Calculated properties

According to r2SCAN+rVV10, Zn_4 on α-cristobalite SiO2(101) with 4.9 F/nm² (energetically preferred 3D or upright adsorption geometry) has a shortest Zn-Zn distance in the cluster of 2.59 Å, a shortest interatomic distance to F in the surface of 3.38 Å, a q_B(cluster) of 0.09 e, a net spin magnetization of the cluster by Hirshfeld partitioning of 0.0 Bohr magnetons and a metal–support adhesion energy of the whole cluster, with the free cluster held in its adsorbed shape (positive if bound) of 0.30 eV.

At the r2SCAN+rVV10 level, a supported Zn_5 cluster on NH2- and NH-covered β-Si3N4(10-10) (4.5 and 4.5 per nm², respectively) (energetically preferred 3D or upright adsorption geometry) shows a shortest Zn-Zn distance in the cluster of 2.40 Å, a shortest interatomic distance to N in the surface of 2.15 Å, a q_B(cluster) of -0.04 e, a net spin magnetization of the cluster by Hirshfeld partitioning of 0.0 Bohr magnetons and a metal–support adhesion energy of the whole cluster, with the free cluster held in its adsorbed shape (positive if bound) of 1.82 eV.